r²SCAN+rVV10 gives a Si atom (in Cl4Si2; bonded to Cl and Si, and to 2 N of the surface) of the adsorbed product of the step N-H* + N-Si(SiCl3)Cl2* → (N)2Si(SiCl3)Cl* + HCl (earlier: Si2Cl6 binds at N-H and loses Cl as HCl; SiCl3 = trichlorosilyl) on β-Si3N4 (0001) facet functionalized with NH2 at 6.0/nm² and NH at 6.0/nm² (surface coverage 0.67 nm⁻²) (remark: the product may have lower forms) a bond length Si-Cl of 2.10 Å, a bond length Si-Si of 2.35 Å, a shortest bond length Si-N (to the surface) of 1.70 Å, a longest bond length Si-N (to the surface) of 1.73 Å and a height above the adsorbate-free surface's top heavy atom of 0.2 Å. r²SCAN+rVV10 predicts that a Si atom (in ClSi; bonded to Cl, and to 2 O of the surface) of reacted SiCl2 (split into ClSi (on Hf and O) and Cl (on Hf)) on hydroxylated m-HfO2(-111) with terminal and bridging OH coverages of 2.3 and 2.3 nm⁻² (surface coverage 0.76 nm⁻²) (remark: other products may be lower) has a bond length Si-Cl of 2.18 Å, a shortest bond length Si-O (to the surface) of 1.72 Å, a longest bond length Si-O (to the surface) of 1.76 Å and a height above the adsorbate-free surface's top heavy atom of 0.4 Å. r²SCAN+rVV10 gives a Si atom (bonded to 4 Cl, and to O of the surface) of intact adsorbed SiCl4 on bare (100) face of MgO (surface coverage 0.71 nm⁻²) (remark: a bond of the surface opens) a bond length Si-Cl of 2.18 Å, a bond length Si-O (to the surface) of 1.65 Å and a height above the adsorbate-free surface's top heavy atom of 2.2 Å. r²SCAN+rVV10 gives a Si atom (in ClSi; bonded to Cl, and to O and 2 Ir of the surface) of reacted SiH3Cl (split into ClSi (on Ir and O), 2 × H (on Ir) and OH (with O from the slab, with no bond to the surface)) on Ir(111), with a quarter layer of O in fcc hollows (2×2) (coverage 0.98 per nm²) (remark: other products may be lower) a bond length Si-Cl of 2.04 Å, a bond length Si-O (to the surface) of 1.63 Å, a shortest bond length Si-Ir (to the surface) of 2.34 Å, a longest bond length Si-Ir (to the surface) of 2.35 Å and a height above the adsorbate-free surface's top heavy atom of 0.8 Å.